S-substitutional Pt in freestanding ML 2H-MoS2 by r2SCAN+rVV10 (remark: a lower bound, as the guest's own compounds aren't counted; not checked against measurements) -> formation energy of the neutral defect, Mo-rich, relative to face-centred cubic Pt 1.89 eV, formation energy of the neutral defect, S-rich, relative to face-centred cubic Pt 3.28 eV